Calculated properties

RbNaZn2P2 (space group Pmma, orthorhombic) / r²SCAN / static permittivity: 17.5